AlBNP (P-6m2), +1% biaxial strain in the (0001) plane by PBE+D3(BJ) => lattice parameter a 3.189 Å, unit-cell edge length c 6.505 Å, mass density 2.400 g/cm^3, average distance from each atom to its closest neighbor 1.841 Å, min. N–1NN distance 1.841 Å, maximum distance from N to its first-shell neighbors 1.841 Å
2H-carborundum by GGA-PBEsol => lattice parameter a 3.083 Å, unit-cell edge length c 5.060 Å, mass density 3.197 g/cm^3, average distance from each atom to its closest neighbor 1.888 Å [measured: a = 3.081, c = 5.037 Å (2H, 300 K), density = 3.2 g/cm³ (2H wurtzite, single crystal, X-ray density, X-ray diffraction)]
FePt<sub>2</sub>Ni intermetallic (P4/mmm) by GGA-PBE => lattice parameter a 3.865 Å, unit-cell edge length c 3.683 Å, mass density 15.24 g/cm^3, average distance from each atom to its closest neighbor 2.669 Å [measured: a = 3.871, c = 3.635 Å (ferronickelplatinum), density = 15.39 g/cm³ (ferronickelplatinum)]
W3MoSe2Te6 (Pm), +1% biaxial strain in the (001) plane by PBE+D3(BJ) => lattice parameter a 6.307 Å, cell length b 3.440 Å, unit-cell edge length c 13.11 Å, mass density 9.174 g/cm^3, average distance from each atom to its closest neighbor 2.648 Å, min. Te–1NN distance 2.686 Å
potassium hexafluoroplatinate (P-3m1) by GGA-PBE => lattice parameter a 5.911 Å, unit-cell edge length c 4.782 Å, mass density 4.444 g/cm^3, average distance from each atom to its closest neighbor 2.187 Å [measured: a = 5.76, c = 4.64 Å (trigonal)]
Cd<sub>2</sub>ZnTe<sub>3</sub> (cadmium zinc telluride) (P3m1), -1.2% (0001) biaxial strain by GGA-PBE => lattice parameter a 4.518 Å, unit-cell edge length c 11.35 Å, mass density 5.571 g/cm^3, average distance from each atom to its closest neighbor 2.759 Å, min. Cd–1NN distance 2.821 Å, maximum distance from Cd to its first-shell neighbors 2.855 Å
Ga<sub>2</sub>Al<sub>2</sub>Sb<sub>3</sub>P (P3m1), -3% (0001) biaxial strain by GGA-PBEsol => lattice parameter a 4.080 Å, unit-cell edge length c 14.08 Å, mass density 4.825 g/cm^3, average distance from each atom to its closest neighbor 2.505 Å, min. Al–1NN distance 2.450 Å, maximum distance from Al to its first-shell neighbors 2.672 Å
Au2PbS3 (Cc), +1% uniaxial strain along [010] by GGA-PBE => lattice parameter a 7.769 Å, cell length b 16.23 Å, unit-cell edge length c 6.684 Å, mass density 5.496 g/cm^3, average distance from each atom to its closest neighbor 2.381 Å, min. Au–1NN distance 2.296 Å